{"compound": "thermal ALD of W on W(110) from W(CO)6, then CH3OH", "system": "doses: 10 Pa for 2 s then 100 Pa for 10 s, with 5 s purges", "method": "a mean-field microkinetic model on rev-vdW-DF2 (worse than guessing on published processes)", "remark": "this model missed its lab check; the model has no sink for the precursor's carbon, so any that stays limits growth; saturation is unsure, as dense layers rebuild the surface; no growth of W, with solid C favoured; that may be false, as this functional puts deposition too far uphill", "net W loading per cycle at T = 100 °C [atoms/nm²]": 0.00, "net W loading per cycle at T = 200 °C [atoms/nm²]": 0.00, "net W loading per cycle at T = 300 °C [atoms/nm²]": 0.00, "net W loading per cycle at T = 400 °C [atoms/nm²]": 0.00}